crystal	space group	system	theory	result
KOCN	Amm2, No. 38	-	GGA-PBEsol	ΔH_f -0.99 eV per atom
RaPt2O4	I4_1/a, No. 88	-	r²SCAN	density ρ 10.38 g/cm³; energy above the convex hull of competing phases 3 meV atom⁻¹; cohesive energy 4.79 eV per atom; electronic density of states at the Fermi level N(E_F) 0.48 per eV per atom
Ca2H2Br	P-3m1, No. 164	-	DFT-LDA	density ρ 3.16 g/cm³; electronic density of states at the Fermi level N(E_F) 0.44 per eV per atom
LuScPtAu	F-43m, No. 216	-	r²SCAN	density ρ 12.97 g/cm³; energy above the convex hull of competing phases 43 meV atom⁻¹; cohesive energy 5.45 eV per atom; electronic density of states at the Fermi level N(E_F) 0.60 per eV per atom
CeCo2B2C	I4/mmm, No. 139	-	isotropic Eliashberg theory in PBEsol	isotropic Eliashberg T_c 0.0 K
SrSiH	R-3m, No. 166	-	r²SCAN	volume per atom 19.9 Å³ per atom
CaGeN2	P2_12_12_1, No. 19	-	a calculation of effective masses (r²SCAN on LDA's structure, without spin-orbit coupling)	electron effective mass in the lightest direction 0.35 m0; largest principal value of the conduction-band effective mass tensor 0.36 m0; electron effective mass for density of states calculations 0.35 m0; vertical energy gap from the conduction band edge to the next band up 0.84 eV; minimum interband spacing to the next-higher band over near-edge electron states 0.73 eV; direction-averaged hole mass 1.45 m0
LaYAu	Pnma	-	PBEsol, Reuss's bound at 300 K	bulk modulus in the Reuss approximation at 300 K calculated with the PBEsol functional 57.7 GPa
Rb2HgO2	I4/mmm, No. 139	-	r²SCAN, of the electrons alone, at long wavelengths	n 1.715; double refraction 0.217
Cd2SiO4	Fddd	-	a fit to the RPA's screening (on r²SCAN's bands)	inverse screening radius 1.42 Å⁻¹
HfIrZn	Cmcm	-	r²SCAN	ΔH_f -0.82 eV per atom
Ba2HgCdTe4	P2_1/m, No. 11	temperature: 300, bands: hse06, carriers: electrons, doping: 19	AMSET (r²SCAN's bands fitted to HSE06's, with spin-orbit coupling)	AMSET electron drift mobility at T = 300 K 36 cm² V⁻¹ s⁻¹; AMSET-calculated n-type mobility at 300 K along the axis with the second-highest mobility 14 cm² V⁻¹ s⁻¹; polar optical phonon (POP) fraction of intrinsic electron scattering at 300 K 98 %; inverse electron lifetime due to polar phonons in the impurity-free crystal at 300 K 145.4 per ps; electron mobility at n = 10¹⁹ cm⁻³ and 300 K (AMSET) 76 cm² V⁻¹ s⁻¹; σ (AMSET, n_e = 10¹⁹ cm⁻³, T = 300 K) 122 S/cm
Tl2SeO3	P-3, No. 147	-	r²SCAN, of the electrons alone, at long wavelengths	double refraction 0.036; n 2.144
KAuBr3	C2/m, No. 12	-	r²SCAN+rVV10	theoretical Kane energy at the minimum direct band gap 2.15 eV
Li8GeO6	R-3, No. 148	-	HSE	net magnetization 0.00 Bohr magnetons per atom
BaRh2Al2	I4/mmm, No. 139	-	GGA-PBEsol	ΔH_f -0.58 eV per atom
ScInBr6	R3, No. 146	-	an optimally tuned hybrid with spin-orbit coupling	theoretical E_g 4.93 eV
AlOBr	Pmmn	-	r²SCAN+D4	net magnetization 0.00 Bohr magnetons per atom
CH5B5	P-1, No. 2	-	r²SCAN+rVV10	density ρ 1.30 g/cm³; energy above the convex hull of competing phases 23 meV atom⁻¹; cohesive energy 4.76 eV per atom
BaPdBi	P-6m2	-	r²SCAN	density ρ 7.89 g/cm³; energy above the convex hull of competing phases -20 meV atom⁻¹; cohesive energy 3.66 eV per atom; electronic density of states at the Fermi level N(E_F) 0.68 per eV per atom
KInO2	P63/mmc	carriers: electrons	PBEsol, with HSE06's band energies	electron mobility μ_e along the most favorable axis, from full electron–phonon matrix elements 180 cm² V⁻¹ s⁻¹; μ_e ⊥ c (tetragonal, trigonal or hexagonal) 180 cm² V⁻¹ s⁻¹; electron mobility along the c axis of a tetragonal, trigonal or hexagonal crystal 120 cm² V⁻¹ s⁻¹; electron mobility weighted by the density-of-states effective mass to the power 3/2 30 cm² V⁻¹ s⁻¹; electron momentum scattering time 30 fs; proportion of the resistance to electron transport arising from acoustic phonon modes 0.0 %
Cs2CrSnBr6	P4/mmm	-	r²SCAN+rVV10	density ρ 4.50 g/cm³; energy above the convex hull of competing phases 41 meV atom⁻¹; cohesive energy 3.16 eV per atom; electronic density of states at the Fermi level N(E_F) 0.17 per eV per atom
Hf3Au2BeAl3	P-62m	-	r²SCAN	density ρ 10.93 g/cm³; cohesive energy 4.99 eV per atom; electronic density of states at the Fermi level N(E_F) 0.531 per eV per atom
RbW4S8	P-1, No. 2	-	r²SCAN+rVV10	volume per atom 23.4 Å³ per atom